Calculated properties

compound  case  theory  remark  ¹⁷O quadrupolar coupling constant C_Q [MHz]
reduced-density amorphous InGaZnO₄ (ρ = 5.53 g cm⁻³)  O atom (bonded to 3 In and 1 Ga at 1.96 to 2.23 Å), non-defective cell, melt-quench realization 8  HSE06 on r2SCAN geometries  such values missed their lab check; a learned potential made the glass  -1.82